monoclinic rhodium iridium copper boride RhIrCu2B2 (Cc, no. 9) (slab: large) was studied in r2SCAN meta-GGA (remark: +0.72 eV and +0.36 eV on other faces), where its E_ads(H2O) − E_ads(NH3) (r2SCAN) equals 0.44 eV.